Computed values

formula  case  functional  remark  result
the reaction NiCp(NO)* → Ni(NO)* + (Cp)* on Al/Ni-terminated NiAl(110) precovered with 3.0 (Cp) per nm²  1.64 nm² cell  harmonic transition-state theory on RPBE//rev-vdW-DF2  a lower path may have been missed; only an estimate, as no saddle converged; may be too fast, as any rise to the separated fragments isn't counted; the reactant is unbound in this method, so this means little  log10 of the forward rate constant in s⁻¹ at 200 °C -4.7; log10 of the forward rate constant in s⁻¹ at 300 °C -1.2; log10 of the forward rate constant in s⁻¹ at 400 °C 1.2
reaction Ir(hfac)(CO)2* → Ir(CO)2* + hfac* on Ir(111) precovered with 5.6 CO per nm²  1.61 nm² cell, hfac: hexafluoroacetylacetonate  harmonic transition-state theory on optB88-vdW//rev-vdW-DF2  the same calculation in rev-vdW-DF2 missed its lab check on clean surfaces' barriers; DFT didn't follow the whole path; may be too fast, as any rise to the separated fragments isn't counted  log10 of the forward rate constant in s⁻¹ at 200 °C 5.9; log10 of the forward rate constant in s⁻¹ at 300 °C 7.2; log10 of the forward rate constant in s⁻¹ at 400 °C 8.0; log10(reaction probability per collision from the gas) at 300 °C, site blocking by the layer ignored 0.0
*HCOOH → *HCOO + *H on N(CH3)2*-precovered Mo(110), 4.5 N(CH3)2* nm⁻²  supercell area of 1.12 nm²  harmonic transition-state theory on rev-vdW-DF2  this method missed its lab check on clean surfaces' barriers; the layer rearranges into a higher form than its reference, and a lower one may exist; the barrier may be too high, as the path starts above the reactants' lowest state  log10 of the forward rate constant in s⁻¹ at 200 °C 10.2; log10 of the forward rate constant in s⁻¹ at 300 °C 10.8; log10 of the forward rate constant in s⁻¹ at 400 °C 11.2
reaction Mo(C6H6)2* → Mo(cyclo[CCHCHCHCHCH])(C6H6)* + H* on Si-terminated tetragonal MoSi2(112) precovered with 6.1 Cl per nm²  supercell area of 1.65 nm²  harmonic transition-state theory on rev-vdW-DF2  this method missed its lab check on clean surfaces' barriers; the surface itself rearranges; includes a transfer of charge that depends on the cell, and is probably overstated; the layer rearranges into a higher form than its reference, and a lower one may exist; the search may have missed a lower arrangement of the layer; may include a further rebuilding of the surface; only an estimate, as no saddle converged; may be too fast, as any rise to the separated fragments isn't counted  log10 of the forward rate constant in s⁻¹ at 200 °C -2.1; log10 of the forward rate constant in s⁻¹ at 300 °C 0.2; log10 of the forward rate constant in s⁻¹ at 400 °C 1.9
reaction Al(CH3CH(CH2)CH3)Cl* → Al(CH3CH(CH2)CH3)* + Cl* on Al/Cu-terminated θ-CuAl2(101)  -  harmonic transition-state theory on rev-vdW-DF2  this method missed its lab check on barriers  log10 of the forward rate constant in s⁻¹ at 200 °C 8.9; log10 of the forward rate constant in s⁻¹ at 300 °C 9.6; log10 of the forward rate constant in s⁻¹ at 400 °C 10.1; log10 of the site-normalized backward rate constant in s⁻¹ at unit coverages, 300 °C 9.8
H loss from adsorbed SiH3N(C(CH3)(NCH(CH3)2))(CH(CH3)2) to give SiH2N(C(CH3)(NCH(CH3)2))(CH(CH3)2)* and H* on the Si termination of CoSi2(111)  -  harmonic transition-state theory on rev-vdW-DF2  this method missed its lab check on barriers; a lower, chelated state may have been missed  log10 of the forward rate constant in s⁻¹ at 200 °C 7.6; log10 of the forward rate constant in s⁻¹ at 300 °C 8.4; log10 of the forward rate constant in s⁻¹ at 400 °C 8.9
reaction Rh(C2H4)2(acac)* → Rh(C2H4)(acac)* + C2H4* on Rh(211) precovered with 5.6 CH3 per nm²  1.78 nm² cell, acac: acetylacetonate  harmonic transition-state theory on r2SCAN+rVV10//rev-vdW-DF2  the same calculation in rev-vdW-DF2 missed its lab check on clean surfaces' barriers; DFT didn't follow the whole path; the slab's lower magnetic state isn't used; may be too fast, as any rise to the separated fragments isn't counted  log10 of the forward rate constant in s⁻¹ at 200 °C 9.4; log10 of the forward rate constant in s⁻¹ at 300 °C 10.0; log10 of the forward rate constant in s⁻¹ at 400 °C 10.5; log10(reaction probability per collision from the gas) at 300 °C, site blocking by the layer ignored 0.0
reaction Ni(acac)2* → Ni(acac)* + acac* on Al-terminated Ni2Al3(10-11)  acac: acetylacetonate  harmonic transition-state theory on RPBE//rev-vdW-DF2  -  log10 of the forward rate constant in s⁻¹ at 200 °C 11.1; log10 of the forward rate constant in s⁻¹ at 300 °C 11.3; log10 of the forward rate constant in s⁻¹ at 400 °C 11.5; log10 of the site-normalized backward rate constant in s⁻¹ at unit coverages, 300 °C 0.8; common logarithm of the reaction probability per molecule striking the surface from the gas at 300 °C 0.0
TiI4* → TiI3* + I* on Al-terminated Al3Ti(110) with 17.1 Al/nm² preadsorbed  supercell area of 1.4 nm²  harmonic transition-state theory on rev-vdW-DF2  this method missed its lab check on clean surfaces' barriers; an adsorbed state may be short-lived; it may split as it lands; the saddle has no imaginary mode on a rigid slab; may be too fast, as any rise to the separated fragments isn't counted  log10 of the forward rate constant in s⁻¹ at 200 °C 12.0; log10 of the forward rate constant in s⁻¹ at 300 °C 12.1; log10 of the forward rate constant in s⁻¹ at 400 °C 12.1
SiH2Cl2* → SiHCl2* + H* elementary reaction on Si-terminated PtSi ((011) facet, axes b < a < c) with an Si precoverage of 15.8 per nm²  supercell area of 1.58 nm²  harmonic transition-state theory on optB88-vdW//rev-vdW-DF2  the same calculation in rev-vdW-DF2 missed its lab check on clean surfaces' barriers; the search may have missed a lower arrangement of the layer  log10 of the forward rate constant in s⁻¹ at 200 °C 4.8; log10 of the forward rate constant in s⁻¹ at 300 °C 5.9; log10 of the forward rate constant in s⁻¹ at 400 °C 6.7; common logarithm of the reaction probability per molecule striking the surface from the gas at 300 °C -5.6
Si2Cl6* → SiCl2SiCl3* + Cl* on Ni/Si-terminated NiSi(111) with 1.9 Cp/nm² preadsorbed  supercell area of 1.54 nm²  harmonic transition-state theory on RPBE//rev-vdW-DF2  may be too fast, as any rise to the separated fragments isn't counted; the reactant is unbound in this method, so this means little  log10 of the forward rate constant in s⁻¹ at 200 °C 1.2; log10 of the forward rate constant in s⁻¹ at 300 °C 3.1; log10 of the forward rate constant in s⁻¹ at 400 °C 4.5
the reaction WOCl4* → WCl4* + O* on Si-terminated tetragonal WSi2(112) precovered with 4.8 CH3 per nm²  1.24 nm² cell  harmonic transition-state theory on rev-vdW-DF2  this method missed its lab check on clean surfaces' barriers; includes a transfer of charge that depends on the cell, and is probably overstated; may be too fast, as any rise to the separated fragments isn't counted  log10 of the forward rate constant in s⁻¹ at 200 °C -3.4; log10 of the forward rate constant in s⁻¹ at 300 °C -0.8; log10 of the forward rate constant in s⁻¹ at 400 °C 1.0